* Mn-decorated Σ9 (114)[1-10] symmetric tilt grain boundary in fcc Rh, substituted for Rh, areal solute concentration 0.82 atoms/nm²: DFT (PBEsol) μ(Mn solute) 3.55 Bohr magnetons
* Mn in bcc Mo (at the Σ3 (110) twist GB), substituted for Mo, areal solute concentration 1.19 atoms/nm²: DFT (PBEsol) (remark: the functionals differ on the solute's moment) μ(Mn solute) 2.34 Bohr magnetons